r2SCAN meta-GGA run on wurtzite ZnO (P63mc), Cu on Zn's site next to interstitial H, charge +1, Cs symmetry, local vibrational mode: the 2nd highest of 4, a bend or wag of H across its bond to O finished: harmonic wavenumber ν̃ = 681 cm⁻¹, harmonic LVM frequency with one ¹⁶O located 0.97 Å from the defect H replaced by ¹⁸O = 678 cm⁻¹
rev-vdW-DF2 run on Si(100)-(2×1), with one H on each dimer atom, band of the Si-H stretch of SiH bonded to three Si (one mode per cell) at the reacting site after the step Si-H* + HfI4 → Si-HfI3* + HI, 1.2 nm² cell (remark: the product may have lower forms) finished: band position (harmonic approximation) = 2102 cm⁻¹
DFT (PBEsol) run on clean Si0.75Ge0.25(001)-2×1, band of the twist of SiH2 bonded to two Si (mixed with the wag of SiH2 bonded to two Si; one mode per cell) at the reacting site after the step Si2H6(g) → Si2H5* + H* (at the two atoms of one dimer (bare Si and bare Si)), 2.4 nm² cell (remark: the product may have lower forms) finished: band position (harmonic approximation) = 618 cm⁻¹
r2SCAN meta-GGA run on GaN (gallium nitride), Li-Li pair (Li_Ga–Li_i), charge -1, Cs symmetry, local vibrational mode: the highest of 9 found about its light atoms (remark: further local modes may be missing) finished: harmonic wavenumber ν̃ = 810 cm⁻¹, harmonic wavenumber (⁶Li in place of ⁷Li at both of the defect's Li) = 862 cm-1, harmonic frequency ω with nitrogen-15 substituted for one nitrogen-14 atom at a distance of 1.85 Å from the defect's lithium = 806 cm⁻¹